Calculated properties

formula  symmetry  system  functional  ionization potential [eV]
GaTeCl  -  Sn substituting for Ga in a sheet, 1 in 12  DFT-r2SCAN  5.72
PbFBr  P4/nmm  (100) surface, 8.3 Å film  DFT-PBEsol  6.45
HfO2  P42/nmc  (100) slab, 8.9 Å thick  DFT-PBEsol  5.11
CdHgZnS3  P3m1  (11-20) slab, 6.0 Å thick  DFT-PBEsol  5.83